Computed values

With MGGAC, we obtain for Ga2IrTi5 [I4/mmm] a N(E) within ~0.4 eV of E_F of 0.756 states/eV per atom.

Calculations on Si_Ga in Sn3GaLa4 [Pmm2] (1 in 4) with PBEsol yield a N(E) within ~0.4 eV of E_F of 0.840 states/eV per atom.